Computed values

Crystal	Case	Method	Remark	²⁷Al Fermi contact coupling A$_{iso}$ [MHz]	²⁷Al dipolar hyperfine coupling b (A$_∥$ = a$_{iso}$ + 2b) [MHz]
AlN	C replacing N complexed with Y replacing Al, charge 0, spin 1/2, about C3v symmetry, nucleus: Al with 4 N at 1.90 to 1.92 Å, 2.73 Å from the atom with the most spin	PBEsol on HSE06 geometries	the isotropic part lacks core polarization	2.65	0.64